Simulation summary

formula, case, method, remark, "average formation energy per adsorbed species at 12.8 per square nanometre, referred to solid cobalt [eV]"
atomic Co adsorbed on Co/Si-terminated CoSi(100), supercell area of 1.17 nm², optB88-vdW//rev-vdW-DF2, "not checked against measurements; lies above a mixture of thinner and denser layers in rev-vdW-DF2; may be far too high, as forms that rebuild the surface were set aside", 0.54